Calculated properties

Formula; System; Method; Remark; Log10 of the zero-point-corrected forward rate per second (at 125 °C); Log10 of the zero-point-corrected forward rate per second (at 400 °C); Log10 of the zero-point-corrected reverse rate per second (at 125 °C); Log10 of the zero-point-corrected reverse rate per second (at 400 °C)
interfacial O vacancy in Al-doped HfO2/SiO2 on Si(001); 0.8 Å into the amorphous SiO2 from interface 2, the first interface of SiO2 with HfO2, total charge 0, reaction: Si-Si + HF → Si-F + H-Si; RPBE + transition-state theory with a kT/h prefactor; "one path at one site in one model; may include a change elsewhere in the stack; not checked against measurements"; 2.5; 7.0; -11.1; -1.1